| Formula | Symmetry | Functional | Density of states within about 0.2 eV of the Fermi level [states/eV per atom] |
|---|---|---|---|
| Zn$_2$AuZr$_3$ | No. 123 | LDA (VWN) | 0.732 |